Simulation summary

(001) InCrO₃ surface (Pnma), 7.7 Å slab by r2SCAN (remark: not the ground state) => electron affinity 4.32 eV
(110) Pb₂SeTe surface (P4/nmm), 9.4 Å slab by HSE12 => electron affinity 3.49 eV
(110) BaAg₂SiSe₂Te₂ surface (Fmm2), 14.5 Å slab by r2SCAN => electron affinity 3.85 eV
In3GaAl2N6 (C2), (100) surface, 9.9 Å film by r2SCAN+D3(BJ) => electron affinity 4.20 eV
(010) Rb₂Au₂SeTe surface (Amm2), 14.0 Å slab by LDA (remark: doubtful: the cells may differ in a second way, such as a distortion that only some of them made, so their differences needn't come from the stated change) => electron affinity 3.08 eV
(100) Ba₂TbNbO₆ surface (I4/m), 11.9 Å slab by PBEsol => electron affinity 2.83 eV
VPtSe₄ (C2/m), two-dimensional structure, 2L by HSE06+D3(BJ) (remark: doubtful: this k-mesh is coarse for a metal) => electron affinity 4.84 eV
(101) Ba₃Lu₂O₆ surface (I4/mmm), 4.2 Å slab by HSE06 => electron affinity 1.26 eV
(010) Tl₂Cu₂HfSe₄ surface (C2/m), 7.7 Å slab by PBEsol => electron affinity 4.14 eV
(110) SrAsH surface (P2₁/m), 12.6 Å slab by HSE06 => electron affinity 2.51 eV
Cd3S2Se (Cc), (010) surface, 10.9 Å film by HSEsol => electron affinity 4.26 eV
TaMoReSe6 (Cm), sheet, 3 layers by HSE12 (remark: doubtful) => electron affinity 4.04 eV
B4CO4 (I-4), (110) surface, 16.1 Å film by HSE06 => electron affinity 2.22 eV
(100) CdHg₂Zn₂Te₅ surface (C2), 20.0 Å slab by AM05 => electron affinity 4.43 eV
(112̄0) InAlSb₂ surface (R3m), 11.2 Å slab by PBEsol+D3 => electron affinity 3.99 eV
SrCaNCl (R3m), (11-20) surface, 7.5 Å film by revTPSS => electron affinity 1.40 eV